DFT results

compound & system & theory & remark & E$_{TS}$ − E(site⁰) − E(HF, gas) [eV] \\
\hline
regular Si-O bond near the interface of Si$_4$O$_5$N$_2$ on Si(001) & 1.4 Å into the amorphous Si4O5N2 from interface 1, total charge 0, reaction: among the atoms of Si-O + HF, a step that breaks F-H and forms Si-F and O-H & HISS & one path at one site in one model; a more direct path may be much lower; not checked against measurements & 1.57 \\
O vacancy near the SiO$_2$/Si$_{0.5}$Ge$_{0.5}$(001) interface, Si$_{0.5}$Ge$_{0.5}$ coherently strained to Si & 2.0 Å into the amorphous SiO2 from interface 1, total charge 0, reaction: Si-Si + HF → Si-F + H-Si & HISS & one path at one site in one model; an end point may not be fully relaxed; more than one step, with one saddle converged; not checked against measurements & 1.13 \\